Computed values

Q: What does PBEsol+D3(BJ) give for CuSe [P63/mmc] (remark: doubtful: it includes the strain energy of another functional's geometry)?
A: The relative energy vs. the Cmcm polymorph is -33.41 meV atom⁻¹.

Task: estimate the r²SCAN result for rock-salt AgCl [Fm-3m].
Answer: relative energy vs. the Cmcm polymorph -28.35 meV atom⁻¹

Task: estimate the r²SCAN+rVV10 result for CuBaO2 [#51] (remark: doubtful: it includes the strain energy of another functional's geometry).
Answer: relative energy vs. the Cmcm polymorph 74.05 meV atom⁻¹

Task: estimate the LAK result for cubic ZrSrO3 (remark: doubtful: it includes the strain energy of another functional's geometry).
Answer: relative energy vs. the Cmcm polymorph 41.83 meV atom⁻¹

Task: estimate the GGA-PBEsol result for Ag2S [P212121].
Answer: relative energy vs. the Cmcm polymorph 3.32 meV atom⁻¹